First-principles data

PET-OMAD-S (machine-learned potential) predicts that TiV4Mo (F-43m) has a formation energy from the elements of -0.01 eV/atom. PBE predicts that TaNbS2Se2 (P3m1) (remark: doubtful: it includes the strain energy of another functional's geometry) has a formation energy from the elements of -0.97 eV/atom. PBE gives NbMoO4 (Cmmm) a formation energy from the elements of -2.20 eV/atom. LDA predicts that NiAu7 (Fm-3m) (remark: doubtful: it includes the strain energy of another functional's geometry) has a formation energy from the elements of 0.12 eV/atom. revPBE predicts that α-tungsten trioxide (P4/ncc) has a formation energy from the elements of -2.06 eV/atom. When WO3 (P21/c) is measured, the formation enthalpy is -2.179 eV/atom (298 K). PET-MAD-S 1.6 (machine-learned potential) gives Cs2SnGeBr6 (P4/mmm) a formation energy from the elements of -1.41 eV/atom. PBEsol gives Sc5In2N7 (C2/m) a formation energy from the elements of -1.42 eV/atom. r2SCAN+D3(BJ) predicts that In2GaAlSb4 (Cm) (remark: doubtful: it includes the strain energy of another functional's geometry) has a formation energy from the elements of -0.22 eV/atom.